Simulation summary

Task: estimate the PET-MAD-S 1.6 (machine-learned potential) result for AlInGa2As4 [Pm].
Answer: mixing energy relative to InGaAs2 and AlGaAs2 in the P3m1 structure 1.369 meV atom⁻¹